First-principles data

Ir5Cr(10-10) slab in P-62m, film thickness 8.1 Å / SevenNet-l3i5 (machine-learned potential) / surface energy: 3.12 J m⁻²